Simulation summary

1. RbTe (No. 189): GLLB-SC reciprocal of the direction-averaged inverse hole effective mass 1.630 m_e
2. As₂K₂LiRb₃ (No. 166): hybrid DFT (HSE06) (remark: doubtful) reciprocal of the direction-averaged inverse hole effective mass 2.480 m_e
3. Sr2AuP (R3m): WC (remark: doubtful) reciprocal of the direction-averaged inverse hole effective mass 1.641 m_e
4. AgCNS (C2/c), +6.75% shear strain between [100] and [010]: DFT (r2SCAN) reciprocal of the direction-averaged inverse hole effective mass 1.400 m_e, strain energy per atom 3.807 meV per atom, τ 1.002 GPa
5. C₉H₅N (No. 2), under 2 GPa pressure: HISS (remark: doubtful) reciprocal of the direction-averaged inverse hole effective mass 2.591 m_e
6. AsCs₂PSi (No. 46): DFT (PBEsol) reciprocal of the direction-averaged inverse hole effective mass 0.676 m_e
7. BrC₃F₃N₂S₃ (No. 11): DFT-LDA (remark: doubtful) reciprocal of the direction-averaged inverse hole effective mass 2.570 m_e
8. LaPPbSe (No. 160): mTASK reciprocal of the direction-averaged inverse hole effective mass 0.262 m_e